Calculated properties

The reaction Ru(PhEt)(Et-chd) → Ru(PhEt)* + Et-chd (Ru(PhEt)(Et-chd) = (1-ethyl-1,4-cyclohexadiene)(ethylbenzene)ruthenium) at a full inhibitor layer of (dimethylamino)trimethylsilane (bound by SiMe3(NMe2) + H* → SiC3H9* + C2H7N; 2.8 per nm²) on a-SiO₂ (4.1 OH/nm²) (1.45 nm² cell, gas at 10 Pa) was studied in transition-state theory on r2SCAN+rVV10 (remark: not checked against measurements; a higher saddle may lie on the way; crowded by its periodic images; from a constrained structure, not a true saddle; one patch of a glass that a learned potential made; the constraint may raise the top; the slab has a lower form; the true top may be higher; with estimated vibrations), where its log10 of the first-order rate constant for reaction of the adsorbed species, in s⁻¹, at 250 °C equals -24.2.
Within transition-state theory on rev-vdW-DF2//r2SCAN+rVV10, the reaction MoOF3* + H2 → MoHF3(OH)* on amorphous HfO₂ with 6.7 OH/nm², functionalized by O-H* + MoOF₄ → O-MoOF₃* + HF (1.19 nm² cell, gas at 10 Pa) (remark: not checked against measurements; one patch of a glass that a learned potential made; the precursor's own reaction is doubtful; with estimated vibrations) is found to have a log10 of the first-order rate constant for reaction of the adsorbed species, in s⁻¹, at 250 °C of -6.1.
The reaction Si3H8 → Si2H5* + SiH3* on Si₀.₅Ge₀.₅(100)-p(2×2) (bare surface, buckled dimers) (1.22 nm² cell, gas at 10 Pa) was studied in transition-state theory on HSE06-D3(BJ)//r2SCAN+rVV10 (remark: r2SCAN+rVV10 missed its lab check on sticking probabilities; a lower path may exist; one random arrangement of the alloy; with estimated vibrations), where its log10 of the first-order rate constant for reaction of the adsorbed species, in s⁻¹, at 250 °C equals 6.5.
The reaction [C2H3O2]* + Hf(NMe2)4 → NMe2* + [C2H3O2]Hf(NMe2)3* (Hf(NMe2)4 = tetrakis(dimethylamido)hafnium) at a full inhibitor layer of acetic acid (bound by AcOH → C2H3O2* + ½ H2; 7.2 per nm²) on bare Pt(111) (1.67 nm² cell, gas at 10 Pa) was studied in transition-state theory on optB88-vdW//r2SCAN+rVV10 (remark: not checked against measurements; a structure isn't fully relaxed; from a constrained structure, not a true saddle; with estimated vibrations), where its log10 of the first-order rate constant for reaction of the adsorbed species, in s⁻¹, at 250 °C equals -21.3.
Within transition-state theory on HSE06-D3(BJ)//r2SCAN+rVV10, the reaction Ru(EtCp)2 → C14H17Ru* + H* (by C-H scission; Ru(EtCp)2 = bis(ethylcyclopentadienyl)ruthenium) at a full inhibitor layer of pyridine (bound by pyridine → C5H4N* + H*; 2.0 per nm²), less one molecule per cell, on amorphous MoO₃ slab with a surface OH density of 4.1 per nm², modeling the native oxide on molybdenum (1.46 nm² cell, gas at 10 Pa) (remark: not checked against measurements; an unconfirmed saddle; its electronic state is in doubt; one patch of a glass that a learned potential made; with estimated vibrations) is found to have a log10 of the first-order rate constant for reaction of the adsorbed species, in s⁻¹, at 250 °C of -8.5.
Within transition-state theory on optB88-vdW//r2SCAN+rVV10, the reaction SiH2(NEt2)2 → SiH2(NEt2)* + NEt2* (SiH2(NEt2)2 = bis(diethylamino)silane) at a full inhibitor layer of aniline (bound by aniline → C6H6N* + ½ H2; 2.7 per nm²) on bare tungsten(110) (1.48 nm² cell, gas at 10 Pa) (remark: not checked against measurements; the inhibitors move aside, over an unknown barrier; with estimated vibrations) is found to have a log10 of the first-order rate constant for reaction of the adsorbed species, in s⁻¹, at 250 °C of -14.4.
Within transition-state theory on optB88-vdW//r2SCAN+rVV10, the reaction O-H* + Ru(chd)(CO)3 → O-Ru(CO)3(chd·H)* (Ru(chd)(CO)3 = tricarbonyl(1,3-cyclohexadiene)ruthenium) on disordered RuO₂/Ru(0001) with 3.8 OH nm⁻², a stand-in for ruthenium's native oxide (1.57 nm² cell, gas at 10 Pa) (remark: r2SCAN+rVV10 missed its lab check on sticking probabilities; a lower, reacted state exists; its electronic state is in doubt; one patch of a glass that a learned potential made; other bonds change too; with estimated vibrations) is found to have a log10 of the first-order rate constant for reaction of the adsorbed species, in s⁻¹, at 250 °C of 0.0.
Within transition-state theory on HSE06-D3(BJ)//r2SCAN+rVV10, the reaction [C4H9S]* + Ru(EtCp)2 → EtCp* + [C4H9S]Ru(EtCp) (Ru(EtCp)2 = bis(ethylcyclopentadienyl)ruthenium) at a full inhibitor layer of butanethiol (bound by BuSH + NH2* → C4H9S* + NH3; 3.4 per nm²), less one molecule per cell, on Si(100)(2×1) saturated with one NH₂/H pair per dimer (all NH₂ on one side of the row) (1.18 nm² cell, gas at 10 Pa) (remark: not checked against measurements; a higher saddle may lie on the way; crowded by its periodic images; from a constrained structure, not a true saddle; with estimated vibrations) is found to have a log10 of the first-order rate constant for reaction of the adsorbed species, in s⁻¹, at 250 °C of -27.6.